crystal  symmetry  system  theory  remark  result
PtAl2  Fm-3m  Ca on Al's site, rich limits set by the pure elements or spontaneous vacancies, ignoring other compounds  optB86b-vdW on r2SCAN geometries  not checked against measurements  solution energy (Pt-rich, Ca from bulk Ca) -0.35 eV; solution energy (Al-rich, Ca from bulk Ca) 0.98 eV
SiH3(NMe2) adsorbed on Ge(111), with one H on each top Ge atom  -  not dissociated, surface concentration 0.80E14 cm-2  HSE06-D3//r2SCAN+rVV10  not checked against measurements  adsorption energy (negative if bound) -0.42 eV